When an isolated 0.62 nm thick (111) slab of cubic NiSi₂ (Fm-3m, no. 225) (6-atomic-layer slab, both surfaces Si-terminated, unrelaxed spacing of 0.78 Å to the subsurface Ni layer, ordered H adlayer (8 atoms/nm²) on the top surface, T = 300 K, transport along [10-1]) is calculated with RPBE on rescaled r2SCAN geometries (remark: not checked against measurements), the ballistic Landauer conductance per width is 4.56 G₀/nm, the ballistic Landauer conductance per cross-sectional area G/A is 0.559 ×10¹⁵ S/m², the specific ballistic conductance (G/A) divided by its bulk value is 0.939, the σ/σ_bulk in the constant relaxation time approximation with τ = τ_bulk is 0.729 and the majority-spin fraction of the ballistic conductance is 35 %.

When an isolated 1.19 nm thick (111) slab of cubic W (Im-3m, no. 229) (d = 13 ML, current parallel to [10-1], T = 300 K) is calculated with r2SCAN meta-GGA (remark: not checked against measurements), the ballistic Landauer conductance per width is 7.52 G₀/nm, the ballistic Landauer conductance per cross-sectional area G/A is 0.489 ×10¹⁵ S/m², the specific ballistic conductance (G/A) divided by its bulk value is 0.618 and the σ/σ_bulk in the constant relaxation time approximation with τ = τ_bulk is 0.254.